Computed values

DFT (r2SCAN) gives intermetallic Nb2NiIr5 in Amm2 an interband ε2 (3 eV) of 35 and an interband ε2 (5 eV) of 13. DFT (r2SCAN) predicts that Ni8Sn2Sb in Immm has an interband ε2 (3 eV) of 9.0 and an interband ε2 (5 eV) of 9.2. DFT (r2SCAN) predicts that intermetallic PdAg2Al6 in Immm has a colour CIELAB (L*) of 69, a colour CIELAB (a*) of 29, a colour CIELAB (b*) of -12 and a colour CIELAB (C*) of 32. DFT (r2SCAN) gives intermetallic Hf5MnCo4 in P4/mmm an electrons per atom (filled shells, Hf 5d) of 3.2, a band centre from the Fermi level (filled shells, Hf 5d) of -2.46 eV, an electrons per atom (filled shells, Mn 3d) of 6.0, a band centre from the Fermi level (filled shells, Mn 3d) of -1.17 eV, an electrons per atom (filled shells, Co 3d) of 7.8 and a band centre from the Fermi level (filled shells, Co 3d) of -2.42 eV. r2SCAN+U gives CuZnP2O7 in P-1 a magnetic moment of 0.00 μB per atom. r2SCAN+U+rVV10 predicts that AcFe2I8 (actinium iron iodide) in Cm has a volume of 43.1 Å³ per atom. DFT (r2SCAN) gives Ca2Sn3O8 in P63mc a mean Bader charge (Ca) of 1.61 e, a mean Bader charge (Sn) of 2.51 e and a mean Bader charge (O) of -1.35 e. DFT (r2SCAN) gives intermetallic Sc4Ru2CuZn in R-3m a permittivity at 633 nm (ε1) of 1.9 and a permittivity at 633 nm (ε2) of 13. DFT (r2SCAN) gives Ag2PtO4 (silver platinum oxide) in C2/m a bulk modulus of 84 GPa. r2SCAN+U predicts that AcWO4 in C2/c has a formation energy of -2.92 eV per atom. r2SCAN+U shifted to the HSE06 gap predicts that Co7(HPO4)4(PO4)2 in P-1 has a refractive index at long wavelengths of 1.71, an electronic permittivity of 2.92, a refractive index at 589 nm of 1.73, a birefringence at long wavelengths of 0.037, a birefringence at 589 nm of 0.039 and a Abbe number of 58. DFT (r2SCAN) gives Li3PmY2S6 (lithium promethium yttrium sulfide) in C2/m a volume of 20.9 Å³ per atom. DFT (r2SCAN) gives Ta2NiB3 (tantalum nickel boride) in Fmmm a volume of 10.2 Å³ per atom. r2SCAN shifted to the HSE06 gap gives YCo(CN)6 in P63/mmc a refractive index at 589 nm (across c) of 1.57 and a refractive index at 589 nm (along c) of 1.60. r2SCAN+U+rVV10 gives HgCrCl3 (mercury chromium chloride) in R-3 a states at the Fermi level of 0.16 per eV per atom. r2SCAN+rVV10 gives C17H19ClN2S in Pc an electron density of states mass of 4.6 m_e, an effective density of conduction states at 300 K of 2.5e+20 per cm³, a distance to the next conduction band of 0.02 eV, a hole mass of 22 m_e, a hole density of states mass of 14 m_e and an effective density of valence states at 300 K of 1.2e+21 per cm³. DFT (r2SCAN) gives Hf4TiN4 in I4/m a site moments (Ti) of 0.17 μB. r2SCAN shifted to the HSE06 gap gives YPuO4 (yttrium plutonium oxide) in P4/mmm a refractive index at long wavelengths of 2.51, an electronic permittivity of 6.28, a refractive index at 589 nm of 3.17, a birefringence at long wavelengths of 0.201, a birefringence at 589 nm of 0.746 and an onset of direct absorption at 1 per μm of 1.93 eV. r2SCAN+rVV10 gives Li2PaSnCl8 in P-1 a nearest neighbours (Li–Cl) of 2.33 Å, a nearest neighbours (Pa–Cl) of 2.62 Å and a nearest neighbours (Sn–Cl) of 2.76 Å. r2SCAN+rVV10 shifted to the HSE06 gap gives Sr3BiAs (strontium bismuth arsenide) in P21/c a refractive index at 589 nm (at 23° from c) of 3.29, a refractive index at 589 nm (along b) of 3.39 and a refractive index at 589 nm (at 32° from a) of 3.72. r2SCAN+rVV10 gives FrAs4O6At in P6/mmm an energy above hull of 0.0 meV/atom, a density of 5.66 g/cm³ and a formation energy with spin-orbit coupling of -1.365 eV/atom. DFT (r2SCAN) gives Ba2In2Si3O10S in Pca21 a mean Bader basin volume (Ba) of 24.8 Å³, a mean Bader basin volume (In) of 12.6 Å³, a mean Bader basin volume (Si) of 2.8 Å³, a mean Bader basin volume (O) of 16.1 Å³ and a mean Bader basin volume (S) of 26.3 Å³. DFT (r2SCAN) predicts that TaCoIrAl in F-43m has a cohesive energy with spin-orbit coupling of 6.25 eV/atom. DFT (r2SCAN) gives MgCuIn2 in Cmcm an interband ε2 (3 eV) of 12 and an interband ε2 (5 eV) of 3.0.